First-principles data

HfSeTe in P3m1 by PBE+D3(BJ) => average DOS within approximately ±0.4 eV of the Fermi level 0.217 states/eV per atom
nadorite (PbSbO$_2$Cl), (100) facet, t$_{film}$ = 5.7 Å by DFT-HSE06 => ionization potential 6.91 eV
hexagonal-diamond Ge, (11$\bar{2}$0) facet, 4.0 Å film with H-terminated surfaces by PBEsol+D3(BJ) => ionization potential 5.34 eV
NbW6 in C2/m, (110) surface, 4.4 Å film by DFT-PBE => average nearest-neighbor distance 2.531 Å, slab thickness d between the centres of the outermost atoms 3.255 Å, closest atom–atom distance 2.481 Å
orthorhombic RuNi$_2$Si$_6$ in Immm, (001) facet, t$_{film}$ = 11.6 Å by DFT-r2SCAN => electron work function 5.11 eV
CoPtAl2 in Pmc21, (010) surface, 5.2 Å film by SevenNet-0 (machine-learned potential) => E$_{surf}$ 1.41 J/m2
tetragonal Rb$_2$KAsClF$_5$ in I4mm by PBEsol+D3(BJ) (remark: doubtful: it includes the strain energy of another functional's geometry) => mixing enthalpy with respect to Fm$\bar{3}$m Rb$_2$KAsF$_6$ and Fm$\bar{3}$m Rb$_2$KAsCl$_6$ 2.173 meV atom⁻¹
rhombohedral Li$_2$TaNbO$_6$ in R3 by DFT-PBEsol => Voigt–Reuss–Hill shear modulus 78.72 GPa, Young's modulus E in the Hill approximation 195.5 GPa, mixing enthalpy with respect to R3c LiTaO$_3$ and R3c LiNbO$_3$ 1.352 meV atom⁻¹, Poisson's ratio (Voigt–Reuss–Hill average) 0.241, longitudinal acoustic velocity (polycrystalline average) 6.184 km/s, polycrystalline shear wave velocity 3.610 km/s
orthorhombic In$_5$P$_2$As$_3$ in Imm2, neutral vacant In site (Va$_{\mathrm{In}}$) (next to 4 As), vs. pure elements, 30 atoms/cell by DFT-PBE => defect formation energy 3.31 eV
wurtzite CdO, (10$\bar{1}$0) facet, t$_{film}$ = 12.6 Å by PBE+D3(BJ) (remark: doubtful: it includes the strain energy of another functional's geometry) => E$_{surf}$ 1.09 J/m2 [expt.: CdO (Fm-3m): mean surface energy 0.5 J/m² (rough surface enthalpy from heat of dissolution of powder, heat of solution calorimetry)]
WMoSi4 in Cmmm by SevenNet-0 (machine-learned potential) => cell volume per atom 13.7 Å³ per atom
CaCl2 in R-3m, sheet, 1 layer by rev-vdW-DF2 => formation energy -2.56 eV atom⁻¹